Simulation summary

Task: estimate the PBE result for tetragonal Hg2MgTe3 in I-4m2.
Answer: incompressibility 34 GPa